First-principles data

According to LAK on r2SCAN geometries, a Ga atom (neighbours O at 1.80, 1.85, 1.88 and 1.97 Å; nearest metal Zn at 2.94 Å; 4.08 Å from the defect) at an O vacancy (charge +1; the missing O was bonded to 2 In, 1 Ga and 1 Zn; nearest metals Ga at 1.8 Å, Zn at 2.3 Å, In at 2.4 Å, In at 3.1 Å and Ga at 3.7 Å) in amorphous InGaZnO4 of low density (5.24 g/cm³) (remark: a learned potential made the glass; this form is never the stable one in HSE06) has a s-channel spin population in the atom's projector augmented-wave sphere of 0.004 electrons, a p-electron spin moment of the atom within its PAW sphere of 0.005 electrons and a d-projected spin population within the atomic PAW sphere of 0.002 electrons.